| Compound | Symmetry | System | Theory | Result |
|---|---|---|---|---|
| KNiSbBr2Cl4 | C2, monoclinic | - | r2SCAN+rVV10 | E_f -1.27 eV per atom |
| Ca2Al2O5 | Ima2 | at 8 GPa | SevenNet-0 (machine-learned potential) | atomic volume 11.0 Å³ per atom |